Within r2SCAN+rVV10, TiO2 (rutile) ((110) film at +3% biaxial strain, space group Ima2, the ideal rutile cell's axes a ≤ b) (remark: not checked against measurements) is found to have an a-axis lattice constant of 4.620 Å, a unit-cell edge length b of 4.620 Å, a length of lattice vector c of 3.039 Å, a formula unit volume Vfu of 32.40 Å3 and a maximum deviation from 90° of the angles between lattice vectors of 2.6 degrees.
The reaction O-H* + Ru(chd)(CO)3 → O-Ru(CO)3(chd·H)* (Ru(chd)(CO)3 = tricarbonyl(1,3-cyclohexadiene)ruthenium) on amorphous HfO2 with 6.7 OH/nm² (cell footprint 1.19 nm², gas pressure set to 10 Pa) was studied in transition-state theory on HSE06-D3(BJ)//r2SCAN+rVV10 (remark: r2SCAN+rVV10 missed its lab check on sticking probabilities; a lower path may exist; one patch of a glass that a learned potential made; with estimated vibrations), where its log10 of the rate constant from the adsorbed state in s⁻¹ at 250 °C equals -10.4.
An inhibitor layer of benzenethiol (bound by PhSH → C6H5* + S* + ½ H2) on bare W(110) (1.48 nm² cell) was studied in rev-vdW-DF2//r2SCAN+rVV10 (remark: r2SCAN+rVV10 missed its lab check on layers' densities and losses; the first product reacted further; this form may be reached only by further steps), where its coverage at saturation, defined by site exhaustion or by further molecules gaining over 2.0 eV less than the first equals 2.0 molecules per nm².
A Cl atom (in Cl3Ti; bonded to Ti; one of 2 alike) of the adsorbed product of the step O-H* + TiCl4 → O-TiCl3* + HCl on amorphous InGaZnO4 with 6.9 OH groups/nm² (at a coverage of 0.86/nm²) was studied in PBEsol ΔSCF on r2SCAN+rVV10 geometries (remark: its lab check passed, but had no case like this; one small patch, and a learned potential made the glass; the surface is metastable, as it has a lower form; the product may have lower forms), where its Cl 2p3/2 core-electron binding energy (CEBE) from the adsorbate-free substrate's vacuum level on a scale anchored to one measured line equals 203.41 eV.
Within B3LYP-D4/C-PCM, the first transition state in the aqueous cleavage of the Si-Sb bond of SiH2(OH)-SbH2 (a cluster model of antimony-doped silicon) by F⁻ (3 further explicit waters, etchant at 1 mol/L, associative path; at this point: Si-F forms) is found to have a r(Si–Sb_leaving) of 2.596 Å, a modulus of the imaginary frequency ωi of 55 cm⁻¹, a length of the partially formed Si-F bond of 2.288 Å and an angle between the incoming and leaving groups at the reaction center of 77 degrees.
Within r2SCAN+rVV10//rev-vdW-DF2, Ta(CH3)2Cl2 adsorbed on the N termination of epsilon-TaN(10-11) (remark: the same calculation in rev-vdW-DF2 missed its lab check; some starts fell apart, so it may be short-lived) is found to have a formation energy referenced to solid Ta and gas-phase CH4, HCl and H2 of -3.82 eV.
A random atom in a-In–Ga–Zn–O with cation ratio In:Ga:Zn = 1:3:2 (defect-free) was studied in r2SCAN ΔSCF (remark: not checked against measurements; a learned potential made the glass), where its mean Ga 2p binding energy of 12 sites minus that of all Ga atoms in the defect-free film equals -0.01 eV, its lowest of 12 site-resolved gallium 2p binding-energy shifts, with the gallium mean in the defect-free film taken as zero equals -0.54 eV, its Ga 2p binding energy minus its mean over Ga atoms in the defect-free film, highest of 12 sites equals 0.33 eV, its 1σ spread of the Ga 2p core-level binding-energy shift over 12 sites equals 0.22 eV, its mean In 3d binding energy of 12 sites minus that of all In atoms in the defect-free film equals -0.18 eV and its lowest of 12 site-resolved indium 3d binding-energy shifts, with the indium mean in the defect-free film taken as zero equals -0.51 eV.
the aqueous species In(HO2)(OH)(H2O)4⁺ (octahedral, singlet, ligand bound by 1 O, protonated at O; ligand, in any protonation state: peroxide) was studied in ωB97M-V/SMD//B3LYP-D4 with no outer waters, where its In–O(ligand) WBI equals 0.49, its WBI(In–OH) equals 0.60, its lowest Wiberg index between indium and an aqua ligand equals 0.25 and its greatest In–Ow Wiberg index among the water ligands equals 0.27.
Within r2SCAN+rVV10, Ta adatom on a free-standing 1T-HfSe2 monolayer containing a single top-layer Se vacancy (remark: not checked against measurements; may not be converged) is found to have a penetration barrier from above, relative to the landing site of 1.60 eV and a ΔE‡ for upward passage through the sheet, relative to the landing site on the lower face of 1.94 eV.
Within rev-vdW-DF2, the reaction Ru(C2H5)Cp(CO)2* + H* → Ru(C2H5)(CO)2* + CpH* on Ru(0001) precovered with 10.1 H per nm² (1.59 nm² cell) (remark: this method missed its lab check on clean surfaces' barriers; the layer rearranges into a higher form than its reference, and a lower one may exist; the search may have missed a lower arrangement of the layer; a lower path, on which other bonds change too, may exist; only an estimate, as no saddle converged) is found to have an Ea relative to separately adsorbed reactants of 2.15 eV.
the gas-phase reaction AlCl2(OCH2CF3) → AlCl2 + OCH2CF3 was studied in a collision-limit estimate on ωB97M-V//PBE0-D3(BJ) (remark: not checked against measurements), where its log10 of an upper bound on the high-pressure rate constant in s⁻¹ at 200 °C equals -34.5, its log10 of an upper bound on the high-pressure rate constant in s⁻¹ at 300 °C equals -25.0 and its log10 of an upper bound on the high-pressure rate constant in s⁻¹ at 400 °C equals -18.3.
Within DFT-HSE06, fluorine replacing oxygen paired with a vacancy on the oxygen sublattice in ordered Hf0.5Zr0.5O2 (Pc) (ordered alloy, lowest-energy configuration for each charge state) (remark: not checked against measurements) is found to have an Ω_rel at q = 0 of 0.1 Å3.
the first transition state in the aqueous cleavage of the Si-H bond of Si(SiH3)3-H (a cluster model of silicon) by F⁻ with NH4⁺ (3 further explicit waters, etchant at 1 mol/L, its parts already together, associative path; at this point: Si-F forms) was studied in ωB97M-V/SMD//B3LYP-D4, where its Si-H Wiberg bond order (bond to the leaving group) equals 0.93, its central Si atomic charge (IAO) equals 0.20 e, its IAO partial charge of the leaving hydrogen atom equals -0.12 e and its Si-F Wiberg bond order (forming bond) equals 0.14.
Within HSE06 on r2SCAN geometries, an O atom (bonded to 3 In and 1 Ga; 3.44 Å from the defect) at an O vacancy (charge +2; the missing O was bonded to 2 Ga and 1 Zn; nearest metals Zn at 2.0 Å, Ga at 2.2 Å, Ga at 2.3 Å, Ga at 2.5 Å and Ga at 3.3 Å) in amorphous In-Ga-Zn oxide (In:Ga:Zn = 2:1:1) (remark: such values missed their lab check; a learned potential made the glass) is found to have a C_Q(¹⁷O) of -1.63 MHz.
Within DFT-r2SCAN, tungsten replacing aluminum in Ta2AlC (P63/mmc) is found to have a μ(W) of 0.0 Bohr magnetons, an Ω_rel of 2.7 Å3, a shortest tungsten-tantalum distance of 2.86 Å and a shortest tungsten-aluminum distance of 3.00 Å.
A Ga atom (neighbours O at 1.83, 1.87 and 1.88 Å; H at 1.54 Å; nearest metal In at 3.22 Å; 1.54 Å from the defect) at interstitial H (charge -1; as H on metal; nearest metals Ga at 1.5 Å, Ga at 2.6 Å, Ga at 2.9 Å, In at 2.9 Å and In at 3.3 Å) in amorphous oxide of In and Ga in the atomic ratio 2:1 was studied in HSE06 on r2SCAN geometries (remark: such values missed their lab check; a learned potential made the glass; usually not the lowest form at this charge; includes a lasting rearrangement of the glass; the sign means little, as η is near 1), where its NQCC C_Q for Ga-71 equals -23.1 MHz and its η (EFG) equals 0.90.
erbium-doped AlN, rocksalt phase, doping level 4.17% of cation sites (σ = 0, single SQS configuration, Al46Er2N48) was studied in DFT-r2SCAN (remark: the same calculation in r2SCAN+rVV10 missed its lab check), where its energy above the wurtzite phase equals 370.8 meV per formula unit.
interstitial O in a stack of amorphous Ta2O5 between TiN(001) electrodes with 5.2 more O per nm² (1.8 Å from the electrode's outer plane at interface 2, 8.6×10¹³ per cm²) was studied in DFT-PBEsol (remark: one site in one model; includes another atom's leaving its site), where its number of electrons the electrode gains from the defect, from Bader analysis equals -1.31 and its Q_Bader(O) equals -0.98 e.
Within optB88-vdW//rev-vdW-DF2, the reaction BH* → B* + H* on Mo(110) precovered with 8.0 O per nm² (1.12 nm² cell) (remark: not checked against measurements) is found to have a ΔrE for separately adsorbed species of 0.20 eV.
Within rev-vdW-DF2, the reaction CH2CHCHCHCHCHCC* → CHCHCHCC* + CH2CHCH* on Cu(111) is found to have a C–C separation in the transition state of the bond undergoing scission of 2.18 Å, a TS imaginary mode frequency with a frozen slab (absolute value) of 274 cm⁻¹, a Bader charge on the adsorbate in the transition state (net) of -1.25 e and an E_ZPE(TS) − E_ZPE(IS) of -0.11 eV.
Within LC-ωPBE-D3(BJ)/SMD//B3LYP-D4, aq. H2O2 oxidation of Ga(OH)2(H2O)-SbH2 (Ga-Sb bond, GaSb cluster model) (3 more waters included explicitly, 1 mol dm⁻³ etchant, oxidation proceeds stepwise) (remark: this method missed its lab check; the change with temperature is unreliable; B3LYP-D4 and ωB97M-V disagree, so the saddle may be misplaced; the metal has fewer neighbors than in many solids, so may react far more easily than its film; the metal may hold too few waters; ωB97M-V's barriers on metals are below measured ones) is found to have a log10 of the pseudo-first-order Eyring rate constant per bond in s⁻¹ at 80 °C and 1 mol/L etchant of -8.3.
Within harmonic transition-state theory on optB88-vdW//rev-vdW-DF2, the reaction NbF4* → NbF3* + F* on Si-terminated NbSi2(10-12) (remark: the same calculation in rev-vdW-DF2 missed its lab check on barriers; the surface itself rearranges) is found to have a base-10 logarithm of the forward reaction rate constant in s⁻¹ at 200 °C of 7.6, a base-10 logarithm of the forward reaction rate constant in s⁻¹ at 300 °C of 8.4, a base-10 logarithm of the forward reaction rate constant in s⁻¹ at 400 °C of 9.0 and a log10 of the reverse reaction rate per site in s⁻¹ at unit coverages and 300 °C of 7.2.
inward migration of O at the Si-terminated t-MoSi2(112) surface (1.2 O nm⁻², initial state: lowest-energy site ≤ 2.15 Å deep, final state: lowest-energy site 2.15–4.3 Å deep) was studied in rev-vdW-DF2 (remark: not checked against measurements), where its Ea (overall, without ZPE) equals 1.18 eV, its ΔE_ZPE (transition state minus initial state) equals -0.01 eV and its attempt frequency at 300 °C equals 5.2e+12 s⁻¹.
Within r2SCAN-D4//PBE0-D3(BJ), the gas-phase reaction VBr3 → VBr2 + Br (remark: the program warned about an electronic state) is found to have a bond dissociation enthalpy (BDE) at 298 K of 304.0 kJ mol⁻¹.